Simulation summary

| compound | symmetry | system | theory | result |
|---|---|---|---|---|
| PdV₄S₈ | I4̄m2, #119 | - | DFT-r2SCAN | maximum magnetic moment on an individual atom 1.32 μB; saturation magnetization 0.00 T; unsigned degree of spin polarisation at EF 0.0 %; energy gain of the FM state over the most stable alternative spin configuration -17 meV per magnetic atom |
| Na₃O(N₃) | R3̄m, #166 | - | r2SCANh | net magnetization 0.0 μ_B/atom |
| Mn₇O₈ | C2/m, #12 | - | r2SCAN+U | atomic volume 11 Å3/atom |
| V₅W₅Ge₂C₈ | R3m, #160 | without spin polarization | DFT-r2SCAN | ρ_calc 10.92 g/cc; cohesive energy of the solid 6.91 eV/atom; density of states at the Fermi energy 0.384 per eV per atom |
| CuHgSCl | P2/m | - | r2SCAN+rVV10 | formation energy per atom -0.5 eV/atom |
| Rb2Os2O9 | R-3m | - | DFT-r2SCAN | atomic volume 21 Å3/atom |
| V₄Al | I4/m, #87 | - | DFT-r2SCAN | atomic volume 14 Å3/atom |
| KAgAu₂Se₂ | P3₁21, #152 | - | DFT-HSE06 | formation energy per atom -0.5 eV/atom |
| BaPb2Cl6 | P-62m | - | r2SCAN+rVV10 | atomic volume 26 Å3/atom |
| Ca₂Mn₂AsCl₅ | P4̄m2, #115 | - | r2SCAN+U+rVV10 | ρ_calc 2.75 g/cc; formation energy with respect to competing phases 120 meV per atom; density of states at the Fermi energy 0.12 per eV per atom |
| BaReO3Cl3 | Cc | - | r2SCAN+rVV10 | atomic volume 22 Å3/atom |
| ordered Rb₂Mg₀.₅Hg₀.₅Te₂ | I222, #23 | - | DFT-PBE | net magnetization 0.0 μ_B/atom |